Simulation summary

Calculations on the (011) surface of Cs2GeCl2F2 (Pnma) with r2SCAN+rVV10 yield a surface energy γ of 0.3 J/m².